At the r2SCAN (VASP) level, As_Ga at the ESF on the (111) plane in cubic GaAs [F-43m] (charge state 0) shows a Bader charge of As (on the site nearest the fault plane) of 0.2 e, a shortest As-As distance (on the site nearest the fault plane) of 2.584 Å, a displacement of As off its site (on the site nearest the fault plane) of 0.03 Å, a Bader charge of As (far from the fault) of 0.2 e, a shortest As-As distance (far from the fault) of 2.598 Å and a displacement of As off its site (far from the fault) of 0.00 Å. At the DFT-r2SCAN level, a defect pair of arsenic at a substitutional site and fluorine in an interstitial position in Ge (at the measured lattice, charge 0, atom: As with 4 Ge at 2.48 to 2.67 Å, part of the defect) shows a Bader charge of As (ground state) of -0.43 e. At the DFT-r2SCAN level, a defect pair of an arsenic dopant on a nitrogen site and a missing nitrogen atom in GaN (charge -1, atom: As with 4 Ga at 2.27 to 2.33 Å, part of the defect) shows a Bader charge of As (ground state) of -0.94 e. According to DFT-r2SCAN, a tin dopant on an indium site in CuAu-I ordered In0.5Ga0.5As (+1 charge state, (001) monolayer superlattice of In and Ga planes approximating the largely random alloy) has a Bader charge of As (mean over 4 atoms 2.6 Å from the defect's centre) of -0.67 e, a Bader charge of In (mean over 4 atoms 4.2 Å from the defect's centre) of 0.71 e and a Bader charge of Ga (mean over 7 atoms 4.2 Å from the defect's centre) of 0.68 e. According to DFT-r2SCAN, an arsenic dopant on an oxygen site in alpha-Al2O3 (charge -1, atom: As with 4 Al at 2.13 to 2.21 Å, part of the defect) has a Bader charge of As (ground state) of -2.06 e. According to DFT-r2SCAN, As substituting for O at the I2 intrinsic stacking fault on (0001) in hexagonal ZnO [P63mc] (charge state -1) has a Bader charge of As (on the site nearest the fault plane) of -0.89 e, a distance from As to its nearest atom (on the site nearest the fault plane) of 2.28 Å, a Bader charge of As (far from the fault) of -0.92 e and a distance from As to its nearest atom (far from the fault) of 2.281 Å. According to DFT-r2SCAN, a defect pair of an arsenic dopant on a silicon site and a carbon self-interstitial in 4H-SiC (4H polytype, charge -1, on the Si site with 4 C at 1.89 to 1.90 Å, atom: As with 4 C at 1.74 to 1.94 Å, part of the defect) has a Bader charge of As (ground state) of 1.28 e. According to DFT-r2SCAN, As substituting for Ru at the (10-11) coherent twin boundary in hexagonal Ru [P63/mmc] has a Bader charge of As (on the tighter site in the fault plane) of -0.16 e, a distance from As to its nearest atom (on the tighter site in the fault plane) of 2.522 Å, a Bader charge of As (far from the fault) of -0.16 e, a distance from As to its nearest atom (far from the fault) of 2.667 Å and a relaxation volume (far from the fault) of 1.3 Å³. At the DFT-r2SCAN level, As substituting for Te at the (111) coherent twin boundary in cubic ZnTe [F-43m] (rotation-type twin, total supercell charge -1) shows a Bader charge of As (on the site nearest the fault plane) of -0.78 e, a distance from As to its nearest atom (on the site nearest the fault plane) of 2.4 Å, a Bader charge of As (far from the fault) of -0.78 e and a distance from As to its nearest atom (far from the fault) of 2.398 Å. At the r2SCAN on r2SCAN+rVV10 geometries level, an As atom (bonded to 3 H, and to Cu of the surface) of intact adsorbed AsH3 on adsorbate-free Cu(111) (coverage = 1.14/nm2) shows a Bader charge of As (ground state) of 0.75 e, a Bader charge of As (with the core hole, counting its charge) of 0.49 e and an adsorbate's gain of Bader electrons with the core hole (which overstates the charge transfer) of 0.68. According to r2SCAN (VASP), As on P's site at the intrinsic stacking fault on (111) in GaP [F-43m] (charge 0) has a Bader charge of As (on the site nearest the fault plane) of -0.7 e, a shortest As-Ga distance (on the site nearest the fault plane) of 2.430 Å, a displacement of As off its site (on the site nearest the fault plane) of 0.00 Å, a Bader charge of As (far from the fault) of -0.7 e, a shortest As-Ga distance (far from the fault) of 2.427 Å and a displacement of As off its site (far from the fault) of 0.00 Å.